Simulation summary

Hf0.5Zr0.5O2/SiO2 on Si(001), Hf atom (bonded to 6 O at 2.02 to 2.23 Å; 5.7 Å from the defect's centre; 4.8 Å into the amorphous Hf0.5Zr0.5O2 from the SiO2/Hf0.5Zr0.5O2 interface nearest the channel's upper face) at interstitial H (charge +1; 1.4 Å into the amorphous Hf0.5Zr0.5O2 from the SiO2/Hf0.5Zr0.5O2 interface nearest the channel's lower face) in a stack | HSE06 ΔSCF (remark: atoms' shifts narrowly missed their lab check; one small model of the interface; without the defect, a final state kept from drawing electrons into an empty level; a final state kept from drawing electrons into an empty level; the frozen core made Hf's shifts 21% too large in test molecules) | core-level Hf 4f binding-energy shift (relative to the same atom without the defect) -0.03 eV
monoclinic P21/c Hf0.5Zr0.5O2 co-doped with Sr (3.12%) and W (3.12%) on the cation sublattice, stress-free, one quasi-random Hf15Zr15SrWO64 cell | r2SCAN+rVV10 (remark: not checked against measurements) | shortest edge of the pseudocubic cell 5.121 Å | middle edge of the pseudocubic cell 5.220 Å | longest edge of the pseudocubic cell 5.267 Å
Si(100)-(2×1) surface with all dimers doubly occupied by Cl (one per dimer atom), one impact of a neutral 50 eV Kr atom, incident along the normal, on a line that passes 1.91 Å from Si 1.2 Å below the top and 0.14 Å from Si 2.5 Å below the top, slab at 0 K, depths below the host's highest atom, negative above it | r2SCAN molecular dynamics (remark: one trajectory, not a mean) | kinetic energy of the slab (at 796.2 fs) 3.95 eV
I-adsorbed InP(110) (θ = 2.7 I/nm², initially adsorbate-free surface), removal of one surface atom as InI3(g), 1.47 nm² cell | rev-vdW-DF2//r2SCAN+rVV10 (remark: not checked against measurements; a rebuilt layer, which a real surface needn't reach; an upper bound) | removal energy (at the easiest site found, with any ligands taken from the surface) 4.50 eV
β2 phase of the otherwise clean InAs(001)-(2×4) surface, reaction PH3(g) + CH3* → PH2* + CH4(g) (exchange with a surface group; the molecule's H atom bonds to the surface group's C atom, and the rest of the molecule stays on the surface) at a surface In atom at the trench's edge, a neighbouring As bears H, 2.96 nm² cell | r2SCAN+rVV10 | zero-point correction to the activation barrier (from the adsorbed state) -0.09 eV | zero-point correction to the transition-state energy (relative to the separated reactants) -0.02 eV | zero-point correction to the adsorption energy before reaction 0.07 eV | zero-point correction to the reaction energy (from the separated reactants to the separated products) 0.07 eV
gas-phase ion-pair formation e⁻ + VH(vinyl)3 → V(vinyl)3⁺ (rearranged) + H⁻ + e⁻ | ωB97M-V//ωB97X-D3(BJ) (remark: not checked against measurements) | thermochemical threshold energy at 0 K 7.71 eV
a-InGaO (In:Ga = 1:2), In atom (bonded to 5 O; to 6 O without the defect; 2.72 Å from the defect) at interstitial H (charge -1; as H on metal; nearest metals In at 1.8 Å, Ga at 1.9 Å, Ga at 2.6 Å, In at 2.7 Å and Ga at 3.2 Å) | LAK on r2SCAN geometries (remark: such values missed their lab check, which had only other elements; a learned potential made the glass; usually not the lowest form at this charge) | quadrupole coupling C_Q of ¹¹⁵In 257 MHz
F diffusion along the Σ13 (431)[-111] symmetric tilt grain boundary in bcc W | r²SCAN (remark: this method missed its lab check) | segregation energy from its most stable site in bulk W (negative if bound) -2.99 eV
adsorbed ClF3 on bare Ti(0001), coverage 0.84 per nm², reacted: split into Cl (on Ti) and 3 × F (on Ti), 3 Cl-F bonds opened | rev-vdW-DF2 (remark: the same calculation in r2SCAN+rVV10 missed its lab check; the program warned about an electronic state) | reactive adsorption energy from the gas (negative if exothermic) -17.91 eV
reaction Mo((CH3)3CN)2Cl2* → Mo(CH3C(CH2)(CH3)N)((CH3)3CN)Cl2* + H* on Mo(110) precovered with 3.4 C2H5 per nm², 1.75 nm² cell | rev-vdW-DF2 (remark: this method missed its lab check on clean surfaces' barriers; it may split as it lands) | activation barrier from the adsorbed reactant 0.69 eV
rhombohedral lanthanum aluminium oxide in R-3c, No. 167, Ca-F pair (Ca_La–F_O), in its lowest form at each charge | HSEsol (remark: not checked against measurements) | transition level above valence band (+1/0) 0.10 eV
solution-phase [Ti(NH3)(H2O)6]⁴⁺ in H2O, capped trigonal prismatic, singlet | ωB97M-V/SMD//B3LYP-D4 with no outer waters | intrinsic atomic orbital charge on Ti 1.68 e | intrinsic atomic orbital charge on the ammonia ligand 0.41 e | mean intrinsic atomic orbital charge per water ligand 0.32 e | intrinsic atomic orbital charge on the most positive H 0.474 e